We ran r2SCAN+rVV10 on wurtzite Al₀.₇₅Sc₀.₂₅N co-doped with Ca (4.17% of cation sites) and Hf (4.17% of cation sites) (cell and ions relaxed to zero stress, single Al₃₂Sc₁₂Hf₂Ca₂N₄₈ SQS cell) and found that its longitudinal acoustic velocity along c (open circuit) is 8.56 km s⁻¹. When wurtzite AlN with 33.3% Sc on the cation sublattice ((0001) thin film under +1% biaxial strain, one quasirandom Al₃₂Sc₁₆N₄₈ supercell) is calculated with DFT (r2SCAN) (remark: not checked against measurements), the longitudinal acoustic velocity along c (open circuit) is 8.68 km s⁻¹. When wurtzite ZnO with 4.17% Mg on the cation sublattice (cell and ions relaxed to zero stress, single Zn₄₆Mg₂O₄₈ SQS cell) is calculated with DFT-PBEsol (remark: not checked against measurements), the longitudinal acoustic velocity along c (open circuit) is 6.41 km s⁻¹. We ran r2SCAN+rVV10 on wurtzite GaN with 41.7% Sc on the cation sublattice ((0001) thin film under -1% biaxial strain, one quasirandom Ga₂₈Sc₂₀N₄₈ supercell) (remark: not checked against measurements) and found that its longitudinal acoustic velocity along c (open circuit) is 7.12 km s⁻¹. We ran DFT (r2SCAN) on Hf-doped wurtzite AlN with Hf on 6.25% of cation sites and charge-compensating vacancies on 2.08% of cation sites ((0001) thin film under -1% biaxial strain, one quasirandom Al₄₄Hf₃N₄₈ supercell) (remark: not checked against measurements) and found that its longitudinal acoustic velocity along c (open circuit) is 9.84 km s⁻¹. We ran DFT (LDA) on wurtzite GaN co-doped with Zn (12.5% of cation sites) and Mo (4.17% of cation sites) (cell and ions relaxed to zero stress, single Ga₄₀Zn₆Mo₂N₄₈ SQS cell) (remark: not checked against measurements; the gap is narrow, which makes responses unsure) and found that its longitudinal acoustic velocity along c (open circuit) is 7.59 km s⁻¹. We ran r2SCAN+rVV10 on wurtzite-type Al₀.₇₅Sc₀.₂₅N with charge-balanced vacancy concentrations of 2.08% on the cation sublattice and 2.08% on the N sublattice (cell and ions relaxed to zero stress, single Al₃₅Sc₁₂N₄₇ SQS cell) and found that its longitudinal acoustic velocity along c (open circuit) is 8.90 km s⁻¹. We ran r2SCAN+rVV10 on wurtzite ZnO with 33.3% Cd on the cation sublattice (cell and ions relaxed to zero stress, single Zn₃₂Cd₁₆O₄₈ SQS cell) (remark: not checked against measurements) and found that its longitudinal acoustic velocity along c (open circuit) is 5.64 km s⁻¹. When wurtzite AlN co-doped with Mg (25% of cation sites) and Ge (25% of cation sites) (cell and ions relaxed to zero stress, single Al₂₄Mg₁₂Ge₁₂N₄₈ SQS cell) is calculated with r2SCAN+rVV10, the longitudinal acoustic velocity along c (open circuit) is 9.44 km s⁻¹. When wurtzite ZnO co-doped with Li (8.33% of cation sites) and Sc (8.33% of cation sites) (cell and ions relaxed to zero stress, single Zn₄₀Li₄Sc₄O₄₈ SQS cell) is calculated with hybrid DFT (HSE06) (remark: not checked against measurements), the longitudinal acoustic velocity along c (open circuit) is 5.80 km s⁻¹. When wurtzite Al0.75Sc0.25N with Zr on 6.25% of the cation sites and compensating vacancies on 2.08% of the cation sites (stress-free, one quasi-random Al32Sc12Zr3N48 cell) is calculated with DFT (LDA), the longitudinal acoustic velocity along c (open circuit) is 8.53 km s⁻¹. When wurtzite AlN co-doped with Mg (16.7% of cation sites) and Si (16.7% of cation sites) ((0001) thin film under 0% biaxial strain, one quasirandom Al₃₂Mg₈Si₈N₄₈ supercell) is calculated with r2SCAN+rVV10 (remark: not checked against measurements), the longitudinal acoustic velocity along c (open circuit) is 10.75 km s⁻¹.